Computed values

## Al$_2$As$_2$GaP (No. 156)
DFT (PBE) results
calculated smallest direct gap: 1.260 eV

## LiC (Immm), -1% biaxial strain in the (001) plane
HSE06@PBE results
calculated smallest direct gap: 4.566 eV

## gallium aluminum arsenide Ga$_2$AlAs$_3$ (No. 156), in the unit cell of In$_2$AlAs$_3$
HSE06+D3(BJ) results
calculated smallest direct gap: 0.279 eV

## HfS$_2$Se$_6$Sn$_3$, 2D sheet, ε$_{biax}$ = +1.5% in plane
PBE0@PBE results
calculated smallest direct gap: 1.727 eV

## cubic BaO$_3$Ti, +2.4% biaxial strain in (001), no Poisson relaxation
B3LYP results
calculated smallest direct gap: 3.314 eV
measured: unstrained BaO3Ti (Pm-3m): band gap = 3.41 eV (thermal gap from high-temperature equilibrium conductivity (above 600 C), conductivity minimum vs PO2)

## lanthanum lead hafnium oxide La$_2$PbHfO$_6$ (No. 148)
r²SCAN0 results
calculated smallest direct gap: 4.607 eV

## gold oxide Au$_2$O (No. 224)
DFT-LDA results
remark: doubtful: the gap is so narrow that the bands may be crossed or inverted
calculated smallest direct gap: 0.036 eV

## ideal beta-cristobalite GeO$_2$, in the unit cell of TiO$_2$
HSEsol results
calculated smallest direct gap: 2.628 eV
measured: unstrained GeO2 (rutile, P42/mnm): band gap = 4.68 eV

## h-ScN (P63/mmc)
r2SCAN meta-GGA results
calculated smallest direct gap: 1.586 eV
measured: ScN (rock-salt, Fm-3m): smallest direct gap = 2.1 eV

## Pb3Nb2O8 (C2)
HSE06 hybrid DFT results
calculated smallest direct gap: 4.548 eV

## gallium aluminum phosphide GaAl$_5$P$_6$ (No. 8)
HSE06@PBE results
calculated smallest direct gap: 2.801 eV

## CO$_4$Si (No. 65), at 10 GPa
DFT-LDA results
remark: doubtful
calculated smallest direct gap: 2.097 eV